First-principles data

Within r²SCAN, zinc rhodium oxide (Fd-3m, #227) is found to have a bulk modulus B of 201 GPa.
Within r²SCAN, SbP3O9 (Cc, #9) is found to have a rigidity modulus of 21 GPa and a tensile modulus of 55 GPa.
Within HSE06, Mg4TeSe2S (P-4m2, #115) is found to have a calculated band gap of 2.82 eV.
Within r2SCAN+rVV10, Ni2ZrSrAs2 (P63/mmc, #194) is found to have an enthalpy of formation of -0.96 eV/atom.
larnite (dicalcium silicate) was studied in r2SCAN0, where its enthalpy of formation equals -3.35 eV/atom. In the lab, it shows a formation enthalpy of -538 kcal/mol (β, single crystal, 298 K).
The (111) face of uranium dinitride (Fm-3m, #225) was studied in r²SCAN, where its ionization potential (IP) equals 5.58 eV.
Within r2SCAN+rVV10, SnPbPt3Se2 (R-3m, #166) (non-spin-polarized) is found to have a volume per atom of 20.9 A^3/atom.
magnesium hafnate (R3c, #161) was studied in HSE06, where its enthalpy of formation equals -3.27 eV/atom.
CuPm (Cmcm, #63) was studied in r²SCAN, where its volumetric mass density equals 7.54 g/cm^3, its E_hull (compound itself excluded from the hull) equals 14 meV atom⁻¹ and its density of states at the Fermi level equals 0.76 per eV per atom.
Ca5Ac2 (I4/mmm) was studied in r²SCAN, where its enthalpy of formation equals 0.00 eV/atom.
Within r²SCAN, CoSc3C4 (Immm, #71) (remark: the magnetic order is undecided) is found to have a maximum atomic magnetic moment μ_max of 0.60 Bohr magnetons, a magnetization of 0.00 T, an absolute value of the spin polarization at E_F of 0.00 % and a min(E_non-FM) − E_FM of -7 meV per magnetic atom.
CeSrN2 (R-3m, #166) was studied in r²SCAN, where its bulk modulus B equals 124 GPa.
Within r2SCAN+U, BaNi3V2O10H2 (R-3m, #166) is found to have a bulk modulus B of 102 GPa.
Within the RPA on formation and cohesion (on r2SCAN's orbitals), anatase (titanium dioxide) is found to have a RPA cohesive energy of 6.35 eV/atom. Experiment gives it a cohesive energy of 6.5625 eV per atom (anatase, 0 K).
Within r2SCAN+rVV10, the (100) surface of NdPtAl3 (I4mm) is found to have a WF of 4.20 eV.
Within r2SCAN+U, VNbO4 (P21/c, #14) is found to have a bulk modulus B of 219 GPa.